First-principles data

Calculations on Li2NbO7SrTa (Cmmm) with SCAN (remark: doubtful: it includes the strain energy of another functional's geometry) yield an E_f of -3.0 eV atom⁻¹.

With PBE, we obtain for B2 AlSc (Pm-3m) (under biaxial strain of +1.2% in the (001) plane) a D(E) averaged from about 0.2 eV below to about 0.2 eV above EF of 0.434 states/eV per atom, an average band velocity magnitude at EF of 4.583 10⁵ m/s, an E_strain of 1.022 meV atom⁻¹ and an average in-plane normal stress (+ tensile, − compressive) of 0.687 GPa.

Calculations on KS2Y (R-3m) with PBEsol (remark: without LO-TO splitting) yield a top zone-centre optical mode of 269 cm-1.

With PET-OMat-S (machine-learned potential), we obtain for Mg2Co3Ni3C2 (Pmmm) a lowest Γ-point phonon frequency excluding acoustic modes (imaginary reported as negative) of 90.74 cm-1.

Calculations on O4SiSn (I4_1md) with PBEsol yield a V/N of 10 Å^3/atom.

Calculations on GaN3ScY (P3m1) with optB88-vdW yield a V/N of 12 Å^3/atom.

With PET-MAD-S 1.6 (machine-learned potential), we obtain for CGe2Sn3 (Cm) a V/N of 24 Å^3/atom.

Calculations on WMoS4 (P-6m2) (-2% uniaxial strain along [11-20]) with PBE+D3(BJ) yield a V/N of 17 Å^3/atom.

Calculations on PtIrSi (F-43m) with MACE-MPA-0 (machine-learned potential) yield a V/N of 15 Å^3/atom.

With MACE-MPA-0 (machine-learned potential), we obtain for BiLi4O12TaV2 (R3) (under biaxial strain of +1.6% in the (0001) plane) a V/N of 11 Å^3/atom.

With LDA, we obtain for hexagonal molybdenum(IV) telluride (under biaxial strain of +3% in the (0001) plane) a lowest Γ-point phonon frequency excluding acoustic modes (imaginary reported as negative) of 25.07 cm-1.

With PBE, we obtain for HfN5Nb2Ti2 (R3m) (under uniaxial strain of -2% in the [0001] direction) an a-axis lattice constant of 3.109 Å, a unit-cell edge length c of 37.35 Å, a density ρ of 8.443 g/cm3, a mean nearest-neighbor separation of 2.177 Å, a shortest Nb nearest-neighbour distance of 2.196 Å and a maximum first-shell Nb–neighbour separation r_max of 2.217 Å.